First-principles data

Crystal, Symmetry, Theory, Result
Li2Sn, Cmcm, DFT (r2SCAN), electric field gradient Vzz at Li -0.03 ×10²¹ V/m²; electric field gradient Vzz at Sn -23.9 ×10²¹ V/m²; electric field gradient asymmetry η at the tin nucleus 0.25
C18H11ClN3O4Re, P-1, r2SCAN+rVV10, electric field gradient Vzz at Re 16.3 ×10²¹ V/m²; electric field gradient asymmetry η at the rhenium nucleus 0.65; absolute value of eQV_zz/h at the rhenium nucleus 764 MHz; maximum rhenium nuclear quadrupole resonance (NQR) frequency 214 MHz; electric field gradient Vzz at Cl 11.0 ×10²¹ V/m²; electric field gradient asymmetry η at the chlorine nucleus 0.40
Tl₂PF₆Cl, "R-3m, #166", DFT (r2SCAN), electric field gradient Vzz at Cl -4.00 ×10²¹ V/m²; electric field gradient asymmetry η at the chlorine nucleus 0.00; absolute value of eQV_zz/h at the chlorine nucleus 7.90 MHz; maximum chlorine nuclear quadrupole resonance (NQR) frequency 3.95 MHz
MgZnTi2O6, R3, DFT (r2SCAN), electric field gradient Vzz at Mg 0.27 ×10²¹ V/m²; electric field gradient asymmetry η at the magnesium nucleus 0.00; absolute value of eQV_zz/h at the magnesium nucleus 1.32 MHz; maximum magnesium nuclear quadrupole resonance (NQR) frequency 0.395 MHz; electric field gradient Vzz at Zn 2.33 ×10²¹ V/m²; electric field gradient asymmetry η at the zinc nucleus 0.00